Q: What does r²SCAN give for PtAu3 (space group R-3m)?
A: The Au–Au nearest-neighbor distance is 2.86 Å and the shortest Pt–Au bond length is 2.86 Å.

Task: estimate the r²SCAN result for LaAu<sub>8</sub>Bi<sub>3</sub> (space group R3m).
Answer: La-site V<sub>zz</sub> -1.96 ×10²¹ V/m², (V<sub>xx</sub> − V<sub>yy</sub>)/V<sub>zz</sub> at the La site 0.00, La NQCC (absolute value) 9.76 MHz and max. NQR freq. (La) 2.09 MHz